DFT results

| Compound | Case | Functional | Remark | Result |
|---|---|---|---|---|
| bare W(110) | reaction MoOCl4 → MoOCl3* + Cl* at a full inhibitor layer of butanethiol (bound by BuSH → C4H9* + S* + ½ H2; 2.7 per nm²), 1.48 nm² cell, gas at 10 Pa | transition-state theory on rev-vdW-DF2//r2SCAN+rVV10 | not checked against measurements; an unconfirmed saddle; the inhibitors move aside, over an unknown barrier; with estimated vibrations | Arrhenius activation energy of the reaction from the adsorbed state at 400 °C 0.43 eV; decadic logarithm of the rate coefficient in s⁻¹ for reaction out of the adsorbed state at 400 °C 10.0; common logarithm of the rate coefficient for the reverse process (per second) at 400 °C 3.8; log10 of the probability of reaction per gas-surface collision at 400 °C 0.0 |
| aqueous equilibrium [CeF6]²⁻ + F⁻ ⇌ [CeF7]³⁻ | - | PBE0-D3(BJ)/SMD//B3LYP-D4 with no outer waters | the same calculation in ωB97M-V/SMD missed its lab check; the method's mean absolute error on like measurements is 8.8 log units | log₁₀ K_bind (25 °C) -0.7 |
| (In, F) co-doped anatase TiO2 (1 In_Ti + 1 F_O in 8 f.u.) | lowest arrangement found, stress-free, space group Cmm2, the ideal anatase cell's axes a ≤ b | PBEsol | the same calculation in PBEsol on the r2SCAN+rVV10 structure missed its lab check | ε∞ along a 5.81; relative permittivity at optical frequencies for E ∥ b 6.33; high-frequency dielectric constant along c 5.82 |
| glassy In2O3 | O atom (bonded to 4 In at 2.03 to 2.21 Å), sample 1, generated by quenching, no defect introduced | LAK on r2SCAN geometries | such values missed their lab check; a learned potential made the glass | nuclear quadrupole coupling constant C_Q of ¹⁷O -2.41 MHz |